Simulation summary

Rh2Co, (0001) film, about 13 Å thick ({111} on the underlying cubic axes) by PBEsol+DMFT → maximum dynamically screened moment of a d shell in the paramagnetic state 0.854 μB, highest instantaneous on-site magnetic moment of the d electrons 1.666 μB, ratio of the quasiparticle effective mass to the band mass 1.793